Calculated properties

Task: estimate the DFT-r2SCAN result for an O atom (neighbours Ga at 1.85 Å (which has 4 O), In at 2.18 Å (6 O), In at 2.26 Å (6 O), In at 2.64 Å (4 O); 2.97 Å from the defect) at an O vacancy (charge +1; the missing O was bonded to 2 In and 1 Ga; nearest metals In at 1.9 Å, In at 2.0 Å, Ga at 2.6 Å, Ga at 2.7 Å and In at 3.5 Å) in am-InGaZnO4 (remark: not checked against measurements; a learned potential made the glass).
Answer: ¹⁷O isotropic hyperfine coupling constant -38.1 MHz, smallest-magnitude principal value of the ¹⁷O hyperfine tensor -30.7 MHz, ¹⁷O HFC tensor principal value of intermediate magnitude -30.9 MHz and ¹⁷O hyperfine principal value (largest in magnitude) -52.6 MHz

Q: What does DFT-HSE06 give for a +2 charged peroxide defect (self-trapped holes) in amorphous indium gallium zinc oxide (In:Ga:Zn = 1:3:2) (in the few-Å vicinity of a VBM O atom, initially threefold coordinated (Ga 1.84 Å, Ga 1.86 Å, Zn 1.97 Å)) (remark: a learned potential made the glass; not checked against measurements, and a related check on crystals missed; a single hole may be bound too weakly; one site in one model)?
A: The correlation energy U is -0.40 eV.

Task: estimate the DFT-r2SCAN result for tin on a lattice site in Ru in P6_3/mmc.
Answer: relaxation volume V_rel calculated with a supercell of 216 lattice sites 6.3 Å^3, separation between the defect atom and its nearest Ru neighbour 2.72 Å and Bader charge on the Sn point-defect atom 0.63 e

Task: estimate the transition-state theory on ωB97M-V//r2SCAN+rVV10 result for the reaction Ru(chd)(CO)2* + H2 → Ru(chd)(CO)(H2)* + CO (with the co-reactant's H-H bond parted) on amorphous SiO2 with 4.1 OH per nm², carrying the product of Ru(chd)(CO)3 → Ru(chd)(CO)2* + CO (A = 1.45 nm², P = 10 Pa) (remark: not checked against measurements; a higher saddle may lie on the way; one patch of a glass that a learned potential made; the precursor's own reaction is doubtful; the slab has a lower form).
Answer: log10 k_fwd (k_fwd in s⁻¹, adsorbed reactant) at 250 °C -0.8

Task: estimate the optB88-vdW//r2SCAN+rVV10 result for PCl3 adsorbed on amorphous HfO2 surface with an OH density of 6.7 nm⁻² (surface cell area 1.19 nm²) (remark: not checked against measurements; one patch of a glass that a learned potential made).
Answer: molecular adsorption energy (negative if bound) -0.87 eV

Task: estimate the r2SCAN+rVV10 result for a free-standing (100) film of 6 cation layers cut from cubic (fluorite, Fm-3m) CeO2 (with 3 H2O taken up on each face per 29 Å² cell) (remark: not checked against measurements; some molecules are loosely bound and turn easily; sensitive to the arrangement of H).
Answer: effective coordination number (ECN) in cation layer 1, counting from the face with higher E_vac 8.0, effective coordination number (ECN) in cation layer 2, counting from the face with higher E_vac 7.9, effective coordination number (ECN) in cation layer 3, counting from the face with higher E_vac 8.0, effective coordination number (ECN) in cation layer 4, counting from the face with higher E_vac 8.0, effective coordination number (ECN) in cation layer 5, counting from the face with higher E_vac 7.9 and effective coordination number (ECN) in cation layer 6, counting from the face with higher E_vac 8.0

Task: estimate the PBEsol (partly with r2SCAN force constants) + T-matrix and Boltzmann transport result for oxygen at the arsenic position in cubic BAs (1E20 defects/cm3 of charge +1, O relaxes away from the ideal site, no phonon scattering by carriers, single-mode RTA, 300 K) (remark: the same calculation in r2SCAN missed its lab check on dopants that give free carriers; from a small supercell, whose images affect the defect strongly).
Answer: phonon frequency f_50 at 50% of the accumulated κph 1.6 THz and phonon mean free path at 50% cumulative thermal conductivity 860 nm

Task: estimate the RPBE//rev-vdW-DF2 result for C2H4 adsorbed on Mo(110) with an O precoverage of 8.0 nm⁻² (supercell area of 1.12 nm²) (remark: the same calculation in rev-vdW-DF2 missed its lab check on clean surfaces).
Answer: adsorbate binding energy (negative = attractive) -0.31 eV and ΔE_ads relative to the clean surface (positive = weaker adsorption) 0.64 eV